| compound | symmetry | system | experiment | functional | remark | result |
|---|---|---|---|---|---|---|
| Hf2GeSiO8 | I-4 | - | - | GGA-PBEsol | - | calculated widest gap in the density of states around E<sub>F</sub> 4.299 eV; calculated electronic gap between occupied and empty levels 4.299 eV |
| GaAlNAs | P3m1, trigonal | (11-20) slab, 7.0 Å film | - | RPBE | - | E<sub>vac</sub> − E<sub>CBM</sub> 3.77 eV |
| BiInO<sub>3</sub> | Pnma, orthorhombic | - | - | HSE06@PBE | - | calculated band-gap energy 3.47 eV |
| zinc-blende GaP | F-43m | - | - | PBE+D3 | - | Γ-point frequency of the computational cell's topmost phonon branch 359.3 cm⁻¹ |
| zinc-blende GaBi | - | (110) slab, 13.4 Å film | - | GGA-PBEsol | - | workfunction 4.13 eV |
| ordered NbSe<sub>0.25</sub>S<sub>0.25</sub>Te<sub>1.5</sub> | - | two-dimensional crystal | - | PET-OMAD-S (machine-learned potential) | - | mixing energy relative to isostructural Nb<sub>2</sub>SeTe<sub>3</sub> and Nb<sub>2</sub>STe<sub>3</sub> sheets 0.008 meV atom⁻¹ |
| InGa<sub>2</sub>N<sub>3</sub> | P6<sub>3</sub>mc, hexagonal | lead substituting for indium (Pb<sub>In</sub>), 1 in 6 | - | HSEsol | doubtful | net spin magnetic moment per cell 0.500 Bohr magnetons; maximum local spin moment 0.137 Bohr magnetons |
| Au<sub>2</sub>O<sub>3</sub> | Fdd2, orthorhombic | (010) slab, 9.6 Å film | - | r²SCAN | - | average distance from each atom to its closest neighbor 1.976 Å; extent of the slab's atomic coordinates along the surface normal 8.442 Å; minimum nearest-neighbour distance 1.948 Å |
| NbWSSe<sub>3</sub> | P3m1, trigonal | arsenic substituting for selenium (As<sub>Se</sub>) (site 3 of 6), 16.7% As | - | rev-vdW-DF2 | - | density of states within about 0.4 eV of the Fermi energy 0.611 states/eV per atom |
| In5P2AsSb2 | Cm | (010) surface, 8.7 Å film | - | HSE03 | - | E<sub>vac</sub> − E<sub>CBM</sub> 3.75 eV |
| SnGeSe2 | P21/m | sheet, 1 layer | - | HSE06@PBE | - | calculated band-gap energy 1.23 eV |
| 6H-ZnS | - | (10-10) slab, 11.1 Å film | - | GGA-PBE | - | surface formation energy 0.73 J m⁻² |
| InCu<sub>3</sub>O<sub>2</sub> | R-3m, rhombohedral | - | - | GGA-PBEsol | - | atomic volume 15.4 Å³ per atom |
| vacancy-ordered double perovskite Cs2SnCl6 | Fm-3m | (110) surface, 14.6 Å film | - | PET-MAD-S 1.6 (machine-learned potential) | - | surface formation energy 0.12 J m⁻² |
| Na<sub>4</sub>MgTe<sub>2</sub>BrCl | I4mm, tetragonal | - | - | PBE+D3(BJ) | - | hole effective mass m<sub>h</sub>* harmonically averaged over directions 0.506 mₑ; isotropic shear modulus μ (Hill approximation) 16.68 GPa; polycrystalline Young's modulus (Hill) 42.03 GPa |
| ZnSiN<sub>2</sub> | P3m1, trigonal | (11-20) slab, 4.6 Å film | - | GGA-PBE | - | surface formation energy 1.22 J m⁻² |
| Ga5AlAs6 | R3 | neutral Al-on-As antisite (site 4 of 4), 24-atom cell, from the pure elements | - | PET-OMat-S+D3(BJ) (machine-learned potential) | - | energy of formation 2.65 eV |
| Pb<sub>5</sub>SnSe<sub>6</sub> | C2/m, monoclinic | (010) slab, 6.4 Å film | - | GGA-PBEsol | - | average distance from each atom to its closest neighbor 2.913 Å; extent of the slab's atomic coordinates along the surface normal 4.083 Å; minimum nearest-neighbour distance 2.835 Å |
| NbNO | I4<sub>1</sub>md, tetragonal | (110) slab, 9.7 Å film | - | LAK | - | E<sub>vac</sub> − E<sub>CBM</sub> 4.48 eV |
| ordered RuP<sub>0.5</sub>Sb<sub>0.5</sub> | Pmn2<sub>1</sub>, orthorhombic | selenium substituting for phosphorus (Se<sub>P</sub>), 25% Se | - | r²SCAN | doubtful: the average over energy may be far from the value at the Fermi level itself, and can even change the other way | density of states within about 0.4 eV of the Fermi energy 0.557 states/eV per atom |
| B1 YN | - | (001) slab, 14.7 Å film | - | GGA-PBE | - | E<sub>vac</sub> − E<sub>CBM</sub> 3.00 eV |
| SrZrBi<sub>2</sub> | R-3m, rhombohedral | (11-20) slab, 4.3 Å film | - | optB88-vdW | - | E<sub>vac</sub> − E<sub>CBM</sub> 3.60 eV |
| B20 RuGe | P2<sub>1</sub>3, cubic | (001) slab, 9.7 Å film | - | r2SCAN+rVV10 | doubtful: it includes the strain energy of another functional's geometry | surface formation energy 2.06 J m⁻² |
| RbHg<sub>2</sub> | Imma, orthorhombic | - | - | MACE-MPA-0 (machine-learned potential) | - | atomic volume 37.8 Å³ per atom |
| Co3O4 | Fd-3m | neutral N interstitial, 28-atom cell | - | GGA-PBE | - | net spin magnetic moment per cell 0.934 Bohr magnetons; maximum local spin moment 2.339 Bohr magnetons |
| CaPd<sub>2</sub>Ge<sub>2</sub> | I4/mmm, tetragonal | hafnium substituting for calcium (Hf<sub>Ca</sub>), 1 in 5 | - | PET-OMAD-S (machine-learned potential) | - | substitution energy E<sub>sub</sub> 1.31 eV |
| β-TiCl<sub>3</sub> | - | neutral titanium vacancy (V<sub>Ti</sub>), 24-atom cell | - | r2SCAN+rVV10 | - | net spin magnetic moment per cell 0.067 Bohr magnetons; maximum local spin moment 0.051 Bohr magnetons |
| rutile SnO<sub>2</sub> | - | (001) slab, 8.1 Å film | - | rigid-ion Morse (force field) | - | surface formation energy 2.57 J m⁻² |
| NaSc2AgO4 | No. 12 | (010) facet, 6.4-Å-thick slab | - | GGA-PBEsol | - | average distance from each atom to its closest neighbor 2.027 Å; extent of the slab's atomic coordinates along the surface normal 5.490 Å; minimum nearest-neighbour distance 1.933 Å |
| B<sub>3</sub>PAsSb | P3m1, trigonal | (11-20) slab, 3.4 Å film | - | DFT-LDA | - | average distance from each atom to its closest neighbor 1.944 Å; extent of the slab's atomic coordinates along the surface normal 2.482 Å; minimum nearest-neighbour distance 1.822 Å |
| VCrP2Se8 | C2 | sheet, 2 layers | - | rVV10 | - | magnetization M 0.40 μ_B/atom |
| ZnTe | F-43m | (110) surface, 10.7 Å film | bulk ZnTe (cubic, F-43m): band gap = 2.26 eV (300 K) | HSE06@PBE | - | calculated band-gap energy 2.55 eV |